First-principles data

[PBEsol+DMFT at 600 K with a fixed double counting, paramagnetic] Co2Pt3 (P4132), double counting: fixed, bands: pbesol, kelvin: 600: E_g (DMFT, paramagnetic) = 0.0 eV, mass renormalisation factor within DMFT = 2.75, DMFT electronic specific heat coefficient per formula unit = 97.8 mJ/(mol K²), maximum persistent local magnetic moment along one axis in the paramagnetic state (DMFT) = 1.41 Bohr magnetons, largest single-axis instantaneous local moment from dynamical mean-field theory = 1.83 Bohr magnetons